Q: What does r²SCAN-D4//ωB97X-D3(BJ) give for the gas-phase ligand exchange BCl3 + Zn(C2H5)2 → BCl2CH2CH3 + Zn(C2H5)Cl (remark: not checked against measurements)?
A: The reaction enthalpy at 298 K is -111.6 kJ/mol.

Q: What does ωB97M-V//ωB97X-D3(BJ) give for the gas-phase oxidative addition Mo(CO)5 + CH3CH2I → Mo(C2H5)I(CO)5 (remark: this method missed its lab check on transition metals' reaction enthalpies; a species has a lower, rearranged form)?
A: The reaction enthalpy at 298 K is -54.2 kJ/mol, the Gibbs energy of reaction at 100 °C and 1 bar is 8.6 kJ/mol, the Gibbs energy of reaction at 200 °C and 1 bar is 25.8 kJ/mol, the Gibbs energy of reaction at 300 °C and 1 bar is 42.8 kJ/mol and the Gibbs energy of reaction at 400 °C and 1 bar is 59.7 kJ/mol.

Task: estimate the r²SCAN-D4//ωB97X-D3(BJ) result for the gas-phase oxidative addition of HI to Rh(acac) to give RhH(acac)I (acac: acetylacetonate) (remark: the same calculation in ωB97M-V missed its lab check on transition metals' reaction enthalpies; a ground state's spin is unsure).
Answer: reaction enthalpy at 298 K -239.2 kJ/mol

Task: estimate the PBE0-D3(BJ)//ωB97X-D3(BJ) result for the metathesis reaction MoF$_5$ + Al(CH$_3$)$_3$ → Mo(CH$_3$)F$_4$ + Al(CH$_3$)$_2$F in the gas phase (remark: not checked against measurements).
Answer: reaction enthalpy at 298 K -118.5 kJ/mol

Q: What does ωB97M(2)//PBE0-D3(BJ) give for the gas-phase reaction EtCpH → EtCp + H (EtCpH: 1-ethylcyclopentadiene) (remark: not checked against measurements)?
A: The reaction enthalpy at 298 K is 339.7 kJ/mol.

Task: estimate the CCSD(T)//ωB97X-D3(BJ) result for the gas-phase ligand exchange TaBr5 + AlH(CH3)2 → TaHBr4 + Al(CH3)2Br (remark: not checked against measurements).
Answer: reaction enthalpy at 298 K -57.4 kJ/mol

Q: What does optB88-vdW//PBE0-D3(BJ) give for the gas-phase reaction NH2CH2CH2NH2 → CH2CH2NH2 + NH2 (remark: not checked against measurements)?
A: The reaction enthalpy at 298 K is 347.3 kJ/mol.

Task: estimate the ωB97M-V//PBE0-D3(BJ) result for the gas-phase reaction MoCp(allyl)(CO)2 + H2 → Mo(allyl)H(CO)2 + CpH (remark: not checked against measurements).
Answer: reaction enthalpy at 298 K 283.6 kJ/mol, Gibbs energy of reaction at 298 K and 1 bar 260 kJ/mol, Gibbs energy of reaction at 500 K and 1 bar 243 kJ/mol and Gibbs energy of reaction at 700 K and 1 bar 227 kJ/mol

Task: estimate the r²SCAN+rVV10//PBE0-D3(BJ) result for the gas-phase reaction WO2Cl → WOCl + O (remark: not checked against measurements).
Answer: reaction enthalpy at 298 K 703.0 kJ/mol

Task: estimate the r²SCAN-D4//PBE0-D3(BJ) result for the gas-phase reaction BH2Br → BH2 + Br (remark: not checked against measurements).
Answer: reaction enthalpy at 298 K 437.9 kJ/mol

Q: What does ωB97M-V//PBE0-D3(BJ) give for the gas-phase reaction Sn(OtBu)4 + H2S → Sn(OtBu)3(SH) + tBuOH (remark: not checked against measurements)?
A: The reaction enthalpy at 298 K is -21.5 kJ/mol, the Gibbs energy of reaction at 298 K and 1 bar is -36 kJ/mol, the Gibbs energy of reaction at 500 K and 1 bar is -48 kJ/mol and the Gibbs energy of reaction at 700 K and 1 bar is -60 kJ/mol.

Q: What does CCSD(T)//PBE0-D3(BJ) give for the gas-phase reaction Rh(MeCp)(chd) → Rh(cyclo[CH2CHCHCHCHCH]) + MeCpH (MeCpH: 1-methylcyclopentadiene, chd: 1,3-cyclohexadiene) (remark: not checked against measurements; a ground state's spin is unsure)?
A: The reaction enthalpy at 298 K is 367.3 kJ/mol.

Task: estimate the PW6B95-D3(BJ)//ωB97X-D3(BJ) result for the gas-phase abstraction MoHCp(CO)3 + OH → MoCp(CO)3 + H2O (remark: the same calculation in ωB97M-V missed its lab check on transition metals' reaction enthalpies).
Answer: reaction enthalpy at 298 K -205.1 kJ/mol

Task: estimate the PBE0-D3(BJ) result for the gas-phase reaction Zn(NEtMe)2 + NH3 → Zn(NH2)(NEtMe) + HNEtMe (remark: not checked against measurements).
Answer: reaction enthalpy at 298 K -2.1 kJ/mol and reaction entropy at 298 K and 1 bar 32 J/(mol K)

Q: What does CCSD(T)//PBE0-D3(BJ) give for the gas-phase reaction TiH(OEt)3 → Ti(OEt)2 + EtOH (remark: not checked against measurements)?
A: The reaction enthalpy at 298 K is 290.3 kJ/mol.

Task: estimate the PBE0-D3(BJ) result for the gas-phase reaction Ti(NHEt)(NMe2)3 → Ti(NH2)(NMe2)3 + C2H4 (remark: not checked against measurements).
Answer: reaction enthalpy at 298 K 84.9 kJ/mol and reaction entropy at 298 K and 1 bar 167 J/(mol K)